* Li12SbAs3 [Pm-3m, cubic]: LDA (remark: doubtful: it includes the strain energy of another functional's geometry) Li3Sb–Li3As mixing energy (Fm-3m endmembers as reference) 9.065 meV per atom